Computed values

r2SCAN+rVV10 gives the reaction Pt(MeCp)Me3 → C9H15Pt* + H* (dissociative adsorption) on bare Pt(111) (1.07 nm² cell) (remark: its electronic state is in doubt) a d(H–C) at the TS (bond cleaved) of 1.43 Å and a lower bound on ν_imag at the transition state of 882 cm-1.
DFT-r2SCAN predicts that V on Ta's site in amorphous Ta39Al14N47 (mean over sites) (remark: not checked against measurements; a learned potential made the glass) has a substitution energy relative to bulk V and bulk Ta of 0.15 eV.
RPBE//rev-vdW-DF2 predicts that CHC(CF3)O adsorbed on Ir(100) (remark: the same calculation in rev-vdW-DF2 missed its lab check) has a ΔE_f [CH4(g)/H2O(g)/HF(g)/H2(g) reference] of 5.95 eV.
DFT-HSE06 gives an added O atom (bonded to 1 H at 0.96 Å and 1 Si at 1.64 Å with an angle of 122°; 1.2 Å into the amorphous Si3N4 from the interface at the N face (000-1) of GaN) at a Si dangling bond (backed by three N) with added OH (charge 0; 1.4 Å into the amorphous Si3N4 from the interface at the N face (000-1) of GaN) in a stack of Si3N4 on the polar planes of GaN (remark: one small model of the interface) an O IAO charge (ground state) of -0.82 e.
DFT-HSE06 gives a defect pair of a Zn vacancy defect and an Ag substitutional on Zn in ZnO (charge 0, spin 1/2, about Cs symmetry, nucleus: O with 4 Zn at 1.97 to 1.98 Å, 2.98 Å from the atom with the most spin, mean of 2 alike) a p-orbital spin population in the atom's PAW sphere of 0.027 electrons.
rev-vdW-DF2//r2SCAN+rVV10 gives the ligand transfer F* + SiCl3(CH3) → Cl* + SiFCl2(CH3), which hands Cl to a top Zr atom (originally bonded to 5 F and 3 O) on fluorinated (-111) surface of monoclinic ZrO2 with 18.0 F atoms per nm² (1.33 nm² cell) (remark: not checked against measurements; the starting site has a lower form; the surface is metastable, as it has a lower form) a reactant adsorption energy before reaction (negative means binding) of -0.41 eV, an E_rxn, isolated reactants to isolated products of -0.07 eV, an energy change from the separated reactants to the products as adsorbed, desorption not included of 0.00 eV and an energy to desorb the gaseous product of -0.07 eV.
r2SCAN on r2SCAN+rVV10 geometries gives a Cl atom (in Cl3Si; bonded to Si; one of 3 alike) of the adsorbed product of the step SiCl3* → SiCl2* + Cl* (earlier: Si2Cl6 dissociates at its bond to SiCl3; SiCl3 = trichlorosilyl) on bare Si(100), with buckled dimers (p(2×2)) (coverage 0.85 per nm²) (remark: the product may have lower forms) a net Bader charge of the chlorine atom in the ground state of -0.75 e, a Bader charge on Cl in the core-hole state, including the charge of the hole of -0.02 e, a core-hole-induced increase in the adsorbate's Bader electron count (overestimates CT) of 0.38 and an initial-state Cl 2p3/2 CLS range over like atoms (max − min) of 0.14 eV.
rev-vdW-DF2 predicts that the reaction HfH(cyclo[CCHCHCHCH])(Cp)* → Hf(cyclo[CCHCHCHCH])(Cp)* + H* on Hf/N-terminated HfN(100) has a d_TS(Hf-H), breaking bond of 3.48 Å, a magnitude of the imaginary frequency at the transition state in the rigid-slab approximation of 373 cm-1, a Bader charge on the adsorbate in the transition state (net) of -0.94 e and a zero-point energy contribution to the forward activation barrier of -0.09 eV.
dielectric-dependent r2SCAN hybrid on r2SCAN geometries gives substitutional Cu on the In site at the In core of the undissociated 60° dislocation in InP in F-43m, No. 216 (Burgers vector 1/2⟨110⟩, line along ⟨110⟩, glide plane (111), core structure: glide set, with a 5/7 ring and a single period, one defect per 16.7 Å of line) (remark: the same calculation in r2SCAN missed its lab check in Si) a dislocation binding energy with the Fermi level at the middle of the band gap, positive if attractive, defect charge -2 in the bulk and 0 at the dislocation core of 1.34 eV.
PBEsol ΔSCF on r2SCAN+rVV10 geometries gives an O atom (bonded to Ru, and to Ti of the surface; one of 2 alike) of intact adsorbed RuO4 on chlorinated rutile TiO2(110), with 2.6 terminal Cl and 2.6 bridging Cl per nm² (coverage 0.87 per nm²) (remark: its lab check passed, but had no case like this; less sure, as electrons probably drifted into a level that the hole pulls down) an O 1s BE (vs. E_vac of the adsorbate-free surface, one-point calibration to experiment) of 538.08 eV and a ΔBE(O 1s) vs. the substrate peak of 1.55 eV.
PBEsol on r2SCAN geometries gives Mn diffusion by exchange with a vacancy in Ta2AlC in P63/mmc, No. 194 (on Al's site, paired with a vacancy of Al) (remark: not checked against measurements; activation energies built on it missed their lab check) a migration energy in the (001) plane of 0.86 eV and a peak energy of the highest impurity–vacancy exchange step, measured from the most strongly bound impurity–vacancy pair of 0.86 eV.
PBEsol ΔSCF on r2SCAN+rVV10 geometries gives an O atom (in a molecule with no bond to the surface; bonded to C and Hf) of intact adsorbed Hf(MeCp)2Me(OMe) on β-Si3N4(0001) with 6.0 NH2 and 6.0 NH per nm² (coverage 0.67 per nm²) (remark: not checked against measurements) a core-level O 1s binding-energy shift (relative to O bonded to C and Hf in gaseous Hf(MeCp)2Me(OMe)) of -1.11 eV.
HSE06 on r2SCAN+rVV10 geometries gives wurtzite ZnO doped with Al (12.5% of cation sites), charge-compensated by cation vacancies (6.25% of cation sites) (stress-free, one quasi-random Zn39Al6O48 cell, uniform polarization reversal through the layered hexagonal structure) (remark: not checked against measurements) an activation barrier for ferroelectric switching of 80.2 meV per formula unit.
DFT-PBEsol predicts that the band of the C-C stretch of CH bonded to two C and Rh (mixed with the skeletal bend at Rh bonded to two C and 9 Rh; the 2nd highest in wavenumber of 3 such; one mode per cell) at the reacting site after the step RuCp2 → Ru(C5H5)* + C5H5* on adsorbate-free Rh(111) (1.0 nm² cell) (remark: the product may have lower forms) has a d_avg of the bonds involved in the stretching mode of 1.471 Å.
RPBE gives a single Al atom adsorbed at an A-type, square-microfaceted step of Os(0001) an E_step − E_terrace (adatom at the lower step edge) of -1.286 eV.
LAK ΔSCF on r2SCAN geometries predicts that an O atom (neighbours Ga at 1.78 Å (which has 4 O), Ga at 1.83 Å (5 O)) in amorphous form of Ga2O3 (defect-free, quenched sample 7) (remark: not checked against measurements; a learned potential made the glass) has an O 1s core-level binding energy shift relative to the O average in the defect-free film of -0.36 eV.